- dissociation of adsorbed Rh(C2H5)(PF3)2 into adsorbed Rh(C2H4)(PF3)2 and H on Rh(111): harmonic transition-state theory on r²SCAN+rVV10//rev-vdW-DF2 (remark: the same calculation in rev-vdW-DF2 missed its lab check on barriers; the slab's lower magnetic state isn't used) log10 of the forward rate coefficient in s⁻¹ at 200 °C 7.4, log10 of the forward rate coefficient in s⁻¹ at 300 °C 8.3, log10 of the forward rate coefficient in s⁻¹ at 400 °C 8.9, log10 kb (s⁻¹ per site, unit coverages) at 300 °C 4.3
- H2O2(a) → 2 OH(a) over Ir(111): harmonic transition-state theory on optB88-vdW//rev-vdW-DF2 (remark: the same calculation in rev-vdW-DF2 missed its lab check on barriers) log10 of the forward rate coefficient in s⁻¹ at 200 °C 12.2, log10 of the forward rate coefficient in s⁻¹ at 300 °C 12.3, log10 of the forward rate coefficient in s⁻¹ at 400 °C 12.4, log10 kb (s⁻¹ per site, unit coverages) at 300 °C -7.2, base-10 logarithm of the reactive sticking coefficient at 300 °C 0.0
- decomposition of surface-bound B2 to 2 surface-bound boron atoms on the Mo(321) facet: harmonic transition-state theory on optB88-vdW//rev-vdW-DF2 (remark: the same calculation in rev-vdW-DF2 missed its lab check on barriers) log10 of the forward rate coefficient in s⁻¹ at 200 °C 2.4, log10 of the forward rate coefficient in s⁻¹ at 300 °C 4.3, log10 of the forward rate coefficient in s⁻¹ at 400 °C 5.6, log10 kb (s⁻¹ per site, unit coverages) at 300 °C 5.4
- reaction Ru(EtCp)(dmpd)* → Ru(CH3C(CH)CHC(CH2)CH3)(EtCp)* + H* on Ru(0001) precovered with 1.3 dmpd per nm², 1.59 nm² cell, dmpd: 2,4-dimethylpentadienyl: harmonic transition-state theory on r²SCAN+rVV10//rev-vdW-DF2 (remark: the same calculation in rev-vdW-DF2 missed its lab check on clean surfaces' barriers; may be too fast, as any rise to the separated fragments isn't counted) log10 of the forward rate coefficient in s⁻¹ at 200 °C 8.2, log10 of the forward rate coefficient in s⁻¹ at 300 °C 8.9, log10 of the forward rate coefficient in s⁻¹ at 400 °C 9.5